First-principles data

crystal, theory, remark, result
free-standing 2H-MoS2 monolayer with Cl at the S site, dielectric-dependent range-separated hybrid r2SCAN, a further charge may be stable, favoured charge state q for E_F in the middle of the gap 1 e; highest thermodynamically stable charge state 1 e; minimum stable defect charge q_min -1 e
Ti on W's site beside an adatom of H in free-standing monolayer 2H-WSe2, dielectric-dependent range-separated hybrid r2SCAN, -, favoured charge state q for E_F in the middle of the gap -1 e; highest thermodynamically stable charge state 1 e; minimum stable defect charge q_min -1 e
free-standing 2H-WS2 monolayer with Os at the W site, rev-vdW-DF2, -, favoured charge state q for E_F in the middle of the gap 0.00 e
free-standing monolayer 2H-MoSe2 with V replacing Mo beside a missing Se atom, r2SCAN+rVV10, -, favoured charge state q for E_F in the middle of the gap -1 e